{"compound": "NiPtF6", "space_group": "R-3", "method": "r2SCAN+U", "nearest-neighbour Pt–F distance [Å]": 1.95, "nearest-neighbour Ni–F distance [Å]": 2.00}
{"compound": "CuTaNbS4", "space_group": "P3m1", "method": "r2SCAN+rVV10", "nearest-neighbour Cu–S distance [Å]": 2.18, "nearest-neighbour Ta–S distance [Å]": 2.45, "nearest-neighbour Nb–S distance [Å]": 2.46}
{"compound": "Sc3SiS2", "space_group": "Immm", "method": "r2SCAN", "nearest-neighbour Sc–Si distance [Å]": 2.64, "nearest-neighbour Sc–S distance [Å]": 2.65}
{"compound": "InO", "space_group": "I4/mmm", "method": "r2SCAN", "nearest-neighbour In–O distance [Å]": 2.19}
{"compound": "Li2PdCl5", "space_group": "Cmcm", "method": "r2SCAN+rVV10", "nearest-neighbour Pd–Cl distance [Å]": 2.30, "nearest-neighbour Li–Cl distance [Å]": 2.41}
{"compound": "Sr2MgReO6", "space_group": "I4/m", "method": "r2SCAN", "nearest-neighbour Re–O distance [Å]": 1.91, "nearest-neighbour Mg–O distance [Å]": 2.04, "nearest-neighbour Sr–O distance [Å]": 2.64}
{"compound": "LiTl2AsS4", "space_group": "Fddd", "method": "r2SCAN+rVV10", "nearest-neighbour As–S distance [Å]": 2.17, "nearest-neighbour Li–S distance [Å]": 2.40, "nearest-neighbour Tl–S distance [Å]": 3.21}
{"compound": "AgAl3As2Se2", "space_group": "P-4m2", "method": "r2SCAN", "nearest-neighbour Al–Se distance [Å]": 2.43, "nearest-neighbour Al–As distance [Å]": 2.45, "nearest-neighbour Ag–Se distance [Å]": 2.65}
{"compound": "LaI2F", "space_group": "P63/mmc", "method": "r2SCAN+rVV10", "nearest-neighbour La–F distance [Å]": 2.47, "nearest-neighbour La–I distance [Å]": 3.33}
{"compound": "HfCoP", "space_group": "Pnma", "method": "r2SCAN", "nearest-neighbour Co–P distance [Å]": 2.28, "nearest-neighbour Hf–P distance [Å]": 2.63}
{"compound": "YCuO3", "space_group": "Pnma", "method": "r2SCAN", "nearest-neighbour Cu–O distance [Å]": 1.83, "nearest-neighbour Y–O distance [Å]": 2.30}
{"compound": "chalcopyrite CuBS2", "method": "r2SCAN", "nearest-neighbour B–S distance [Å]": 1.95, "nearest-neighbour Cu–S distance [Å]": 2.26}